Ga<sub>2</sub>Y<sub>8</sub>InMg<sub>5</sub> (space group Cmmm, #65), dopants close together by r²SCAN => shortest distance between the two In atoms 3.746 Å
Sn3InGe11C3 (space group P1), close pair by r²SCAN => shortest distance between the two In atoms 2.997 Å